{"formula": "hydroxylated α-quartz SiO2(0001) with 9.7 geminal silanols per nm²", "case": "etch step (*O)SiF3 + HCl(g) → *OH + SiClF3(g) (HCl breaking the last Si-O back bond; once the site has reacted with 1 HF), A = 1.44 nm² per surface cell", "xc": "HSE06-D3(BJ)//r2SCAN+rVV10", "remark": "r2SCAN+rVV10 missed its lab check on barriers", "energy barrier from the adsorbed state [eV]": 1.67, "saddle-point energy relative to the separated reactants [eV]": 1.38, "energy barrier of the back reaction from the adsorbed products [eV]": 1.53, "overall barrier including desorption (largest rise from any state to a later one) [eV]": 1.67}
{"formula": "cassiterite (tin dioxide)", "case": "B substitutional on Sn (BSn)", "xc": "HSE06", "remark": "not checked against measurements", "highest thermodynamically stable charge state [e]": 3, "q_min (lowest stable charge state) [e]": -1}
{"formula": "suspended 6-cation-layer-thick TiO2 membrane cut parallel to the (112) plane of anatase (I41/amd)", "case": "O-to-N exchange at 3:2, 1× per face per 29 Å² cell", "xc": "one-shot HSE06 on r2SCAN+rVV10 orbitals and geometries", "remark": "not checked against measurements; the k-mesh can miss a band edge", "ionisation potential averaged over the two faces [eV]": 7.33}
{"formula": "gaseous WI5", "case": "name: tungsten pentaiodide", "xc": "binary-encounter-Bethe (BEB) theory on Hartree-Fock orbitals with an ωB97M-V threshold", "remark": "not checked against measurements; its ionization threshold is unsure; Hartree-Fock's electronic state may differ from DFT's", "⟨σ_ion v⟩ for Maxwellian electrons at kT_e = 2 eV [m³/s]": 1.6e-15, "⟨σ_ion v⟩ for Maxwellian electrons at kT_e = 3 eV [m³/s]": 1.1e-14, "⟨σ_ion v⟩ for Maxwellian electrons at kT_e = 5 eV [m³/s]": 6.1e-14, "⟨σ_ion v⟩ for Maxwellian electrons at kT_e = 10 eV [m³/s]": 2.6e-13}